Computed values

formula	symmetry	system	functional	remark	result
monoclinic TiSn₂Se₆	No. 12	free-standing 2D crystal, 2 monolayers	PBE+D3(BJ)	-	cleaving energy 0.43 J/m^2
orthorhombic WMoO₆	No. 25	-	PET-MAD-S 1.6 (machine-learned potential)	-	V/N 14.1 Å³/atom
trigonal Ge₇Si	No. 156	neutral V_Si, supercell of 32 atoms	DFT-PBEsol	-	calculated HOMO-LUMO gap 0.000 eV
trigonal TiSi₃C₄	No. 156	neutral Tiᵢ, supercell of 32 atoms	DFT-PBEsol	doubtful	total spin magnetic moment of the cell 0.177 μB; highest spin moment of any atom 0.036 μB
rhombohedral GeSi₂N₄	No. 160	O_N (site 4 of 4), on 1 of 16 sublattice sites	AM05	-	calculated maximum bandgap in the neighbourhood of the Fermi energy 1.776 eV; calculated HOMO-LUMO gap 0.000 eV
monoclinic Sn₂STe(010)	No. 8	6.4 Å slab	DFT-PBEsol	doubtful: the gap is so narrow that the bands may be crossed or inverted	calculated VBM–CBM gap 0.13 eV
monoclinic BiSb₃Se₂Te₄	No. 8	free-standing 2D crystal, 1L nanosheet	PBE0@PBE	-	calculated VBM–CBM gap 1.61 eV
Ge2Si3	C2/m	(001) surface, 5.4 Å film, hydrogen-capped	HSE06@PBE	-	ionization potential 5.71 eV
monoclinic HfTaTe₄	No. 10	free-standing 2D crystal, 4 monolayers	rev-vdW-DF2	-	electronic DOS in a window of about ±0.2 eV centered on the Fermi energy 0.510 states/eV per atom
WMoSe3Te	P3m1	neutral W-on-Te antisite (next to 3 Mo), 36-atom cell	rev-vdW-DF2	-	mean outward NN displacement Δr around the defect -0.141 angstrom; maximum atomic displacement in the host lattice 0.142 angstrom
zinc-blende SiGe	F-43m	C substituting for Ge, 12.5% C	DFT-r2SCAN	-	calculated HOMO-LUMO gap 0.000 eV
tetragonal germanium dioxide (GeO₂)	No. 96	(001) facet, 5.5 Å slab	DFT-PBE	-	ionization potential 8.11 eV